Calculated properties

Li₂MgUS₄ (space group P2/m); r2SCAN; average volume per atom 19.4 Å^3/atom
Zn₃AsAt₃ (space group Pm); r2SCAN shifted to the HSE06 gap + SOC; computed offset of the absorption onset above the band gap 0.07 eV; lowest photon energy with direct absorption coefficient α_dir ≥ 10 μm⁻¹ 2.67 eV; α_dir(589 nm) 5.1 per μm; theoretical maximum power conversion efficiency of a 0.5 μm thick solar cell from direct absorption 29.4 %
C₃H₉Li₂NO₇S (space group P1̄); r2SCAN+rVV10; Pugh ratio (K/G) 2.30; longitudinal acoustic velocity 4.76 km s⁻¹; transverse sound velocity 2.50 km s⁻¹; mean sound speed 2.79 km s⁻¹; Debye temp. 405 K; minimum lattice contribution to the thermal conductivity 1.3 W m⁻¹ K⁻¹
Y₉Al₅S₂₁ (space group R3); r2SCAN; effective mass of electrons in the (001) plane 4.0 m_0; c-axis electron effective mass 0.93 m_0
C₆H₁₀Br₂HgN₂S₄ (space group P1̄); r2SCAN+rVV10; effective mass of electrons at an angle of 44° to the normal of the ab plane 3.7 m_0; me* at 37° from the (010) plane normal 5.5 m_0; electron effective mass along a direction 29° from [100] 7.2 m_0
CaCuScSeS₂ (space group Cmcm); r2SCAN shifted to the HSE06 gap; computed offset of the absorption onset above the band gap 0.22 eV; lowest photon energy with direct absorption coefficient α_dir ≥ 10 μm⁻¹ 2.99 eV; α_dir(589 nm) 0.96 per μm; theoretical maximum power conversion efficiency of a 0.5 μm thick solar cell from direct absorption 17.6 %
CdZn2Te3 (space group Cc); r2SCAN+rVV10; energy separation between the two highest valence bands 0.00 eV
HfRhIrIn (space group F4̄3m); r2SCAN; reflectivity for light of wavelength 450 nm 40 %; reflectivity for light of wavelength 550 nm 40 %; reflectivity for light of wavelength 633 nm 50 %; reflectivity for light of wavelength 650 nm 50 %
MnRu₅Si₄ (space group P4/mmm); r2SCAN; enthalpy of formation -0.59 eV per atom
TaNiGe (space group Pnma); r2SCAN; product of resistivity and electron mean free path along the least favourable axis 24.1 ×10⁻¹⁶ Ω m²
Rb₃GdSb₂O₆ (space group P3̄m1); HSE06; computed band gap 3.78 eV
LuNi₂O₄ (space group Fd3̄m); r2SCAN+U; electronic density of states at the Fermi level N(EF) 0.49 per eV per atom
CrO (space group Cccm); r2SCAN+U shifted to the HSE06 gap; n∞ 2.35; high-frequency dielectric constant ε∞ 5.54; real part of the complex refractive index at 589 nm 2.50; birefringence in the long-wavelength limit 0.200; Δn(589 nm) 0.285; Abbe's number 11
PbPtPuO6 (space group P-31c); r2SCAN shifted to the HSE06 gap; index of refraction at 589 nm for light polarized perpendicular to the c-axis 2.56; refractive index nc at 589 nm 2.39
LiCaUN3 (space group P21/m); r2SCAN; me* at 16° from the (100) plane normal 13 m_0; electron effective mass along b 13 m_0; effective mass of electrons at an angle of 16° to the crystallographic c axis 27 m_0
CaPdO₃ (space group P2₁/m); r2SCAN; conduction-band density-of-states effective mass 5.3 m_0; effective density of states in the conduction band at 300 K 3.1e+20 per cm³; energy difference between the first and second conduction bands 0.01 eV; hole effective mass 1.7 m_0; m*_DOS,h 2.4 m_0; effective density of states at the valence band edge at 300 K 9.1e+19 per cm³
ScMgSn₂ (space group I4/mmm); r2SCAN; average atomic basin volume of scandium from Bader analysis 13.7 Å^3; average atomic basin volume of magnesium from Bader analysis 8.6 Å^3; average atomic basin volume of tin from Bader analysis 34.1 Å^3
Ta2CrMn3 (space group R-3m); r2SCAN; magnetisation μ0M 0.64 T; degree of spin polarisation at the Fermi energy 43 %
ScCo₂B₄ (space group Immm); r2SCAN; real part of the relative permittivity at 633 nm 5.6; Im(ε) at 633 nm 20
Ba2HfZrS6 (space group Fm-3m); HSE06; computed band gap 1.31 eV
CaRhSi (space group P2₁/c); r2SCAN; hyperbolic bandwidth 0.00 eV; absorptive part ε2 of the interband dielectric function averaged from 800 to 2500 nm 32
Ba₂ZnSbO₆ (space group R3̄m); r2SCAN shifted to the HSE06 gap; computed offset of the absorption onset above the band gap 0.09 eV; lowest photon energy with direct absorption coefficient α_dir ≥ 10 μm⁻¹ 1.15 eV; α_dir(589 nm) 11 per μm; theoretical maximum power conversion efficiency of a 0.5 μm thick solar cell from direct absorption 28.2 %
MgAg₂ (space group Cmcm); r2SCAN; volume-normalised absorption cross-section of a small spherical particle in water over 400–700 nm 24 μm²/μm³; volume-normalised absorption cross-section of a small spherical particle in water over 700–1350 nm 0.85 μm²/μm³
Rb₂EuCdBi₂ (space group P4̄m2); r2SCAN+rVV10; computed band gap 0.14 eV